First-principles data

B2GP-PLYP-D3(BJ)//ωB97X-D3(BJ) gives the gas-phase dissociative ionization e⁻ + SiMe2(OH) → SiMe2⁺ + OH + 2 e⁻ (remark: not checked against measurements) a thermochemical threshold energy at 0 K of 11.99 eV.
DFT-HSE06 gives an O vacancy holding one H in amorphous In-Ga oxide (In:Ga = 1:2) (mean over 5 sites with 3 Ga around the site, Fermi level at the conduction band minimum, against ½O2 and ½H2) (remark: a learned potential made the glass; not checked against measurements; some of its traps are shallow in r2SCAN, and may ionise in a larger cell) a formation energy (charge -1) of 4.60 eV.
scalar-relativistic r2SCAN predicts that an isolated neutral B–S atom pair (lowest-energy state found, zero impact parameter, as a function of c.m. collision energy) (remark: not checked against measurements) has a distance of closest approach (at 1000 eV) of 0.283 Å and a distance of closest approach (at 3000 eV) of 0.1562 Å.
ωB97X-D3(BJ) predicts that gaseous Te(iPr)F⁻ (doublet, anion of: fluoro(isopropyl)tellurium) has a Te-C distance (center to ligand) of 2.148 Å, a Te-F distance of 2.313 Å and a C-Te-F angle of 78 degrees.
DFT-r2SCAN gives Hg on Si's site in α-quartz SiO2 in P3221 (net spin 0 μB at charge 0 and 1 μB at charge -1, in a metastable form at charge -1) (remark: a lower electronic state was found; such values missed their lab check) a relaxation energy (charge 0, from the geometry of charge -1) of 1.20 eV and a relaxation energy (charge -1, from the geometry of charge 0) of 4.61 eV.
transition-state theory on r2SCAN+rVV10 gives MoO2Cl2 adsorbed on bare TiSi2(001) in the C54 phase (surface cell area 1.57 nm², p = 10 Pa) (remark: not checked against measurements; the slab has a lower form) a log10 of the equilibrium fractional coverage by the intact molecule, ignoring reactions (250 °C) of 0.0.
ωB97M-V//ωB97X-D3(BJ) gives the gas-phase dissociation InMe2(dmp)⁻ (rearranged) → InMe(dmp) + CH3⁻ (dmp: 3-dimethylaminopropyl) (remark: not checked against measurements; the ion is at best metastable; a dipole-bound anion wouldn't show in this basis) a dissociation energy at 0 K of 2.39 eV.
r2SCAN+rVV10 gives the reaction Si-O + HF → Si-F + H-O of one molecule with one Si-O bond in Hf2Si2O5N2 glass (at one 1.59 Å bond picked as typical, with the attacked Si bonded to 2 O and 2 N, and the leaving O to 1 Si and 1 Hf at an angle of 171° to the bond) (remark: this method missed its lab check on reaction energies; a learned potential made the glass; other bonds change too; the search is unsure in glasses with a metal; the attacked bond doesn't fully break) a reaction energy (from the free gas and the empty glass, negative if favourable) of -0.49 eV.
HSE06-D3(BJ)//r2SCAN+rVV10 predicts that the reaction SiH3Cl(g) → SiH3* + Cl* (dissociative adsorption) at two neighbouring top atoms (bare C and bare C) on 4H-SiC(000-1), otherwise H-terminated (surface supercell of 0.98 nm²) (remark: r2SCAN+rVV10 missed its lab check on barriers; a spin crossing wasn't calculated; its electronic state is in doubt) has an activation barrier (from the adsorbed state) of 0.56 eV, a transition-state energy (relative to the separated reactants) of 0.10 eV, a reverse barrier of 3.28 eV and an overall barrier (largest rise from any state to a later one) of 0.56 eV.
HISS gives interstitial Ir in α-Al2O3 in R-3c (net spin 0 μB at charge +3 and 1 μB at charge +2, in a metastable form at charge +2) (remark: the same atoms are lower as another defect) a mass-weighted displacement ΔQ between the charge states (+3/+2) of 2.00 amu^½ Å and a largest displacement of an atom between the charge states (+3/+2) of 0.23 Å.
r2SCAN-D4/SMD//B3LYP-D4 gives the Si–H oxidation reaction between Si(OH)2F-H and H2O2 in water (explicit solvation by 3 extra waters, 1 molar etchant, oxidation in more than one elementary step) (remark: this method missed its lab check) a Gibbs energy barrier at 25 °C (largest rise from the reactants or any minimum reached first) of 60.5 kJ/mol and a log10 of the Eyring rate per bond in s⁻¹ (25 °C, 1 mol/L of etchant) of 2.2.
r2SCAN-D4//ωB97X-D3(BJ) predicts that the gas-phase abstraction MoF6 + SiCl3 → MoF5 + SiCl3F (remark: the same calculation in ωB97M-V missed its lab check on transition metals' reaction enthalpies) has a reaction enthalpy at 298 K of -214.8 kJ/mol.
r2SCAN+rVV10//rev-vdW-DF2 gives the reaction Si2* → 2 Si* on Rh(211) (remark: the same calculation in rev-vdW-DF2 missed its lab check; an adsorbate's atoms are at most weakly bonded to each other; the barrier may be too low, as DFT didn't follow the whole path; the slab's lower magnetic state isn't used) an activation barrier from the adsorbed reactant of 0.65 eV.
rev-vdW-DF2 gives a 6-atom Mo cluster on graphene (lowest form found, unreacted with the surface) (remark: the same calculation in r2SCAN+rVV10 missed its lab check) a binding energy per atom against isolated adatoms (positive if bound) of 3.54 eV, an energy per atom relative to the bulk metal of 2.83 eV, a binding energy per atom against free atoms (positive if bound) of 3.93 eV, an energy to split into adsorbed clusters of 4 and 2 atoms of 4.69 eV and an energy to split into adsorbed clusters of 3 and 3 atoms of 5.23 eV.
r2SCAN ΔSCF on HSE06 geometries gives an O atom (bonded to 2 Si at 1.61 to 1.62 Å with an angle of 142°; 5.9 Å into the amorphous SiO2 from the interface) in a stack of (100)-oriented orthorhombic HfO2 on amorphous SiO2 (remark: atoms' shifts narrowly missed their lab check; one small model of the interface; includes this model's interface dipole) a core-level O 1s binding-energy shift (relative to the mean line inside the orthorhombic HfO2) of 2.02 eV.
ωB97M-V/SMD//B3LYP-D4 with no outer waters predicts that Pb(H2O)6²⁺ + F⁻ = PbF(H2O)3⁺ + 3 H2O (aqueous) (remark: this method missed its lab check; the method's mean absolute error on like measurements is 8.1 log units) has a log10 of the binding constant at 25 °C of 17.5 and a standard Gibbs energy of reaction at 25 °C of -99.9 kJ/mol.
LAK on r2SCAN geometries predicts that an O atom (bonded to 3 In and 1 Zn; 3.44 Å from the defect) at interstitial H (charge -1; as H on metal; nearest metals In at 1.7 Å, In at 2.1 Å, In at 3.1 Å, In at 3.5 Å and Ga at 4.0 Å) in amorphous multicomponent oxide with In, Ga and Zn cations in a mole ratio of 3:1:1 (remark: such values missed their lab check; a learned potential made the glass; usually not the lowest form at this charge; includes a lasting rearrangement of the glass) has a quadrupole coupling C_Q of ¹⁷O of 1.77 MHz.
DFT-PBEsol predicts that LaTe2 in Pma2 (r²SCAN meta-GGA geometry, axes labelled c, a, b from longest to shortest) (remark: without dispersion, so weakly bound layers or chains may lie too far apart) has a ballistic conductance per area (across the (001) plane) of 0.0135 ×10¹⁵ S/m², a ballistic conductance per area (across the (100) plane) of 0.0820 ×10¹⁵ S/m², a ballistic conductance per area (across the (010) plane) of 0.0601 ×10¹⁵ S/m², a ballistic conductance per area (across the (110) plane) of 0.0577 ×10¹⁵ S/m², a ballistic conductance per area (across the (101) plane) of 0.0607 ×10¹⁵ S/m² and a ballistic conductance per area (across the (011) plane) of 0.0547 ×10¹⁵ S/m².
r2SCAN+rVV10 predicts that a freestanding ZrO2 membrane with (210) faces and 3 cation layers, derived from the antipolar orthorhombic Pbca polymorph (indices in the a, b, c = 10.1, 5.3, 5.1 Å setting, adsorbate-free) (remark: not checked against measurements; it may have no barrier to the lower form; only metastable) has a polar displacement of the cations relative to the anions in the film's middle (in-plane magnitude) of 0.093 Å and a polar displacement of the cations relative to the anions in the film's middle (out-of-plane magnitude) of 0.060 Å.
rev-vdW-DF2 predicts that cyclo[CH(CH(CH3)2)CH2CH2CH(CH3)CH2CH2] adsorbed on Ru(0001) (remark: this method missed its lab check on binding energies) has a harmonic free energy of adsorption at 10 Pa (200 °C) of 0.11 eV, a harmonic free energy of adsorption at 10 Pa (300 °C) of 0.38 eV and a harmonic free energy of adsorption at 10 Pa (400 °C) of 0.64 eV.
PBE0-D3(BJ) predicts that the gas-phase reaction Si3H8 + H2O → SiH(SiH3)2(OH) + H2 has a reaction enthalpy at 298 K of -48.4 kJ/mol and a reaction entropy at 298 K and 1 bar of -15 J/(mol K).
ωB97X-D3(BJ) predicts that the gas-phase addition MoO2F2 + HCHO → Mo(HCOO)(OH)F2 has a reaction entropy at 298 K and 1 bar of -134.5 J/(mol K) and a zero-point contribution to the reaction enthalpy of 9.9 kJ/mol.
DFT-r2SCAN predicts that a Zn atom (bonded to 4 O; 3.73 Å from the defect) at interstitial H (charge -1; as a hydroxyl; nearest metals Ga at 2.3 Å, Zn at 2.3 Å, Zn at 2.4 Å, Zn at 2.6 Å and Zn at 2.7 Å) in Ga-Zn-O in the amorphous phase (Ga:Zn at. ratio 1:2) (remark: such values missed their lab check; a learned potential made the glass; metals trap two of the electrons, and in HSE06 such forms are almost never as stable as charge +1; includes a lasting rearrangement of the glass) has a quadrupole coupling C_Q of ⁶⁷Zn of -17.8 MHz and a field-gradient asymmetry η of 0.88.
LAK on r2SCAN geometries predicts that an In atom (neighbours O at 1.96, 2.08, 2.10 and 2.14 Å; nearest metal Ga at 3.14 Å; 2.45 Å from the defect) at an O vacancy (charge +2; the missing O was bonded to 1 In, 1 Ga and 2 Zn; nearest metals In at 2.4 Å, Zn at 2.5 Å, Zn at 2.8 Å, Ga at 3.0 Å and Ga at 3.3 Å) in amorphous multicomponent oxide with In, Ga and Zn cations in a mole ratio of 1:3:2 (remark: such values missed their lab check, which had only other elements; a learned potential made the glass) has a quadrupole coupling C_Q of ¹¹⁵In of -292 MHz and a field-gradient asymmetry η of 0.46.